Calculated properties

r2SCAN + Landauer transport predicts that B at the Σ3 [11̄0] symmetric tilt grain boundary with (111) boundary plane in bcc Mo (interstitial solute, 2.91×10¹⁴ atoms/cm²) (remark: this method missed its lab check on pure metals' clean boundaries) has a specific resistance added to the clean boundary's of 0.008 fΩ m², a specific resistance of 0.793 fΩ m², a mean electron reflection probability of 49.0 % and a Landauer conductance per area of 0.6177 ×10¹⁵ S/m².